Simulation summary

transition-state theory on r2SCAN+rVV10 gives H2 adsorbed on a full inhibitor layer of acetic acid (bound by AcOH + OH* → C2H3O2* + H2O; 3.8 per nm²) on amorphous-like RuO2 layer on Ru(0001) with 3.8 surface OH per nm² (modelling Ru's native oxide) (1.57 nm² supercell, gas pressure 10 Pa) (remark: this method missed its lab check on layers' densities and losses; one patch of a glass that a learned potential made) a log10 θeq of the intact molecule at 250 °C, neglecting reactions of -9.1.
transition-state theory on optB88-vdW//r2SCAN+rVV10 predicts that MoCl5 adsorbed on a full inhibitor layer of octylphosphonic acid (bound by OctPO3H2 → OctPO3H2*; 4.5 per nm²) on a-Al2O3 slab with 7.2 surface OH per nm² (1.11 nm² supercell, gas pressure 10 Pa) (remark: not checked against measurements; one patch of a glass that a learned potential made; the reference layer relaxed to a lower form; the slab has a lower form; with estimated vibrations) has a log10 θeq of the intact molecule at 400 °C, neglecting reactions of -8.9.
transition-state theory on ωB97M-V//r2SCAN+rVV10 gives tricarbonyl(trimethylenemethane)ruthenium adsorbed on adsorbate-free amorphous HfO2 (1.19 nm² supercell, gas pressure 10 Pa) (remark: not checked against measurements; one patch of a glass that a learned potential made; the adsorbed molecule has a nearly broken bond) a log10 θeq of the intact molecule at 250 °C, neglecting reactions of -3.8.
transition-state theory on optB88-vdW//r2SCAN+rVV10 predicts that tetrakis(ethylmethylamido)hafnium adsorbed on bare WC(0001), ending in W (0.88 nm² cell, gas at 10 Pa) (remark: not checked against measurements; a lower, reacted state exists; crowded by its periodic images) has a log10 θeq of the intact molecule at 250 °C, neglecting reactions of 0.0.
transition-state theory on optB88-vdW//r2SCAN+rVV10 gives MoOCl4 adsorbed on a full inhibitor layer of 3-hexyne (bound by hexyne → C6H9* + ½ H2; 2.8 per nm²) on pristine (100) surface of TiN (1.78 nm² supercell, gas pressure 10 Pa) (remark: not checked against measurements; the adsorbed precursor has a lower state, perhaps behind a barrier; the adsorbed precursor is ionized, so this holds only at about one per cell; with estimated vibrations) a log10 θeq of the intact molecule at 400 °C, neglecting reactions of 0.0.
transition-state theory on optB88-vdW//r2SCAN+rVV10 predicts that (2,4-dimethylpentadienyl)(ethylcyclopentadienyl)ruthenium adsorbed on a full inhibitor layer of 3-hexyne (bound by hexyne → C6H9* + ½ H2; 2.7 per nm²) on bare Cu(111) (1.48 nm² cell, gas at 10 Pa) (remark: not checked against measurements; with estimated vibrations) has a log10 θeq of the intact molecule at 250 °C, neglecting reactions of -7.9.
transition-state theory on optB88-vdW//r2SCAN+rVV10 predicts that tricarbonyl(trimethylenemethane)ruthenium adsorbed on a full inhibitor layer of butyltrihydroxysilane (bound by Si(nBu)(OH)3 → SiC4H11O3* + ½ H2; 5.1 per nm²), less one molecule per cell, on clean ruthenium (0001) surface (1.57 nm² supercell, gas pressure 10 Pa) (remark: not checked against measurements; the reference layer relaxed to a lower form; with estimated vibrations) has a log10 θeq of the intact molecule at 250 °C, neglecting reactions of -7.7.
transition-state theory on ωB97M-V//r2SCAN+rVV10 predicts that HfCl4 adsorbed on a full inhibitor layer of ethanol (bound by EtOH + OH* → C2H5O* + H2O; 3.4 per nm²), less one molecule per cell, on amorphous MoO3 with 4.1 OH/nm² (model of the native oxide on Mo) (1.46 nm² supercell, gas pressure 10 Pa) (remark: not checked against measurements; one patch of a glass that a learned potential made; with estimated vibrations) has a log10 θeq of the intact molecule at 250 °C, neglecting reactions of -0.6.
transition-state theory on ωB97M-V//r2SCAN+rVV10 gives bis(hexafluoroacetylacetonato)copper adsorbed on a full inhibitor layer of (dimethylamino)trimethylsilane (bound by SiMe3(NMe2) + H* → SiC3H9* + C2H7N; 2.8 per nm²), less one molecule per cell, on a-SiO2 slab with 4.1 surface OH per nm² (1.45 nm² supercell, gas pressure 10 Pa) (remark: not checked against measurements; one patch of a glass that a learned potential made; the slab has a lower form; with estimated vibrations) a log10 θeq of the intact molecule at 250 °C, neglecting reactions of -5.7.
transition-state theory on rev-vdW-DF2//r2SCAN+rVV10 gives H2 adsorbed on amorphous TiO2 with 4.1 OH per nm² after the reaction O-H* + MoO2(acac)2 → O-MoO2(acac)* + Hacac (1.46 nm² supercell, gas pressure 10 Pa) (remark: not checked against measurements; one patch of a glass that a learned potential made; the precursor's own reaction is doubtful) a log10 θeq of the intact molecule at 250 °C, neglecting reactions of -8.4.
transition-state theory on r2SCAN+rVV10 gives HfCl4 adsorbed on a full inhibitor layer of phenylphosphonic acid (bound by PhPO3H2 → PC6H6O3* + ½ H2; 2.0 per nm²), less one molecule per cell, on bare W(110) (1.48 nm² cell, gas at 10 Pa) (remark: not checked against measurements; with estimated vibrations) a log10 θeq of the intact molecule at 250 °C, neglecting reactions of 0.0.
transition-state theory on ωB97M-V//r2SCAN+rVV10 gives HfCl4 adsorbed on a full inhibitor layer of aniline (bound by aniline + OH* → C6H6N* + H2O; 3.3 per nm²), less one molecule per cell, on hydroxylated (0001) surface of hexagonal La2O3 with 10.0 OH groups per nm² (1.20 nm² supercell, gas pressure 10 Pa) (remark: not checked against measurements; the slab has a lower form; the surface has many forms, and lower ones may exist; with estimated vibrations) a log10 θeq of the intact molecule at 250 °C, neglecting reactions of 0.0.
transition-state theory on optB88-vdW//r2SCAN+rVV10 predicts that HfCl4 adsorbed on a full inhibitor layer of pinacolborane (bound by HBpin + H* → BC6H12O2* + H2; 1.7 per nm²) on a-Si3N4 with an areal density of 4.3 per nm² for NH2 and 4.3 per nm² for NH (1.16 nm² supercell, gas pressure 10 Pa) (remark: not checked against measurements; one patch of a glass that a learned potential made; the slab has a lower form; with estimated vibrations) has a log10 θeq of the intact molecule at 250 °C, neglecting reactions of 0.0.
transition-state theory on r2SCAN+rVV10 gives tetrakis(ethylmethylamido)hafnium adsorbed on OH/H-terminated Si(100)-(2×1) (one of each per dimer, all OH on the same side of the dimer row) (1.18 nm² supercell, gas pressure 10 Pa) (remark: not checked against measurements; crowded by its periodic images) a log10 θeq of the intact molecule at 250 °C, neglecting reactions of -6.7.